First-principles data

transition-state theory on r2SCAN+rVV10 (no better than guessing on published processes) run on amorphous WO3 with 4.1 OH per nm² (a model of tungsten's native oxide) versus methylated amorphous SiO2 (a model of SiOCH), with 2.8 Si-CH3 and 1.4 OH per nm², initial uptake of bis(ethylcyclopentadienyl)ruthenium after the inhibitor trimethoxy(propyl)silane (100 Pa; a layer with a one-molecule gap in each cell wherever it stays), precursor partial pressure 10 Pa (remark: this method missed its lab check on sticking probabilities; first steps on ideal surfaces, not a film's selectivity; one patch of a glass that a learned potential made; the limits are for a further step that takes 1 s or no time; the slab may have a lower form; this approach missed its lab check on selectivity; uptake on SiOCH may be too high; uptake on oxidised W is rough) finished: lower limit of log10 of the uptake rate on oxidised W over that on SiOCH (150 °C) = 7.8, upper limit of log10 of the uptake rate on oxidised W over that on SiOCH (150 °C) = 11.7